Task: estimate the r2SCAN+rVV10 result for an unsupported 8-cation-layer ZrO2 (112) slab cleaved from the tetragonal P42/nmc phase (indices for (a, b, c) = (3.6, 3.6, 5.2) Å, substitutional NH on O sites, 3 per 37 Å² on each side) (remark: not checked against measurements).
Answer: effective CN in cation plane 1, numbered from the surface inward and averaged over both faces 5.4, effective CN in cation plane 2, numbered from the surface inward and averaged over both faces 6.2, effective CN in cation plane 3, numbered from the surface inward and averaged over both faces 6.8 and effective CN in cation plane 4, numbered from the surface inward and averaged over both faces 6.5

Task: estimate the r2SCAN+rVV10 result for a free-standing (010) film of 12 cation layers cut from monoclinic (P21/c) Hf0.5Zr0.5O2 (Hf and Zr in alternate planes, bare) (remark: not checked against measurements).
Answer: effective CN in cation plane 1, counted from the surface of higher vacuum energy 5.2, effective CN in cation plane 2, counted from the surface of higher vacuum energy 6.5, effective CN in cation plane 3, counted from the surface of higher vacuum energy 6.6, effective CN in cation plane 4, counted from the surface of higher vacuum energy 6.8, effective CN in cation plane 5, counted from the surface of higher vacuum energy 6.7 and effective CN in cation plane 6, counted from the surface of higher vacuum energy 6.7